Calculated properties

formula  symmetry  case  functional  remark  result
Bi2Ni  C2/m, #12  +2.4% [001] uniaxial strain  rev-vdW-DF2  -  volume per atom 25 Å3/atom
ordered Cs0.5Li0.5Cl  P4/nmm, #129  -  rev-vdW-DF2  -  enthalpy of formation -2.1 eV/atom
ordered ZnGe0.5Si0.5P2  I-42m, #121  -  HSE06  -  enthalpy of formation -0.3 eV/atom
BiSbAlS4I  Cm  -  HSE06+D3(BJ)  -  frequency of the lowest Γ-point optical mode (negative values denote imaginary frequencies) 52.63 cm⁻¹
PtZrS3Te  P3m1, #156  -  r2SCAN+rVV10  -  enthalpy of formation -1.0 eV/atom
KRbZnSe2  Ima2  -  r2SCAN+D3(BJ)  doubtful  harmonic mean of the directional hole effective masses 1.623 m_e
Ga3Rh2Ir  P4/mmm, #123  -  PBEsol  -  volume per atom 14 Å3/atom
SnInAg  Ima2, #46  -  r2SCAN+rVV10  -  volume per atom 23 Å3/atom
AgAu2Cu2  C2/c, #15  (001)-plane biaxial strain: +1.5%, cell clamped out of plane  PBEsol  -  electronic DOS in a window of about ±0.2 eV centered on the Fermi energy 0.283 states/eV per atom; strain energy per atom 6.865 meV/atom; direction-averaged in-plane stress σip (positive for tension) 4.715 GPa
Al4NiPtRh2  R-3m, #166  +4.5% shear, axes [1-100] and [0001]  r2SCAN  -  average nearest-neighbour interatomic distance 2.526 Å; min. Al–1NN distance 2.493 Å; longest Al–neighbour distance in the first coordination sphere 3.108 Å
Li2PbSnS2Se2  C2  -  PBEsol  doubtful  harmonic mean of the directional hole effective masses 0.779 m_e
ZnAgCaSi2  I-4m2, #119  -1.5% (001) biaxial strain  PET-OMat-S (machine-learned potential)  -  strain energy per atom 3.704 meV/atom; direction-averaged in-plane stress σip (positive for tension) -2.140 GPa